Calculated properties

- Al8SbAs7 in #216, point defect Cr_i, an ordered alloy: DD-RSH-CAM distance from the Cr atom to its nearest neighbour, Al (charge +2) 2.70 Å, distance from the Cr atom to its nearest neighbour, As (charge +1) 2.56 Å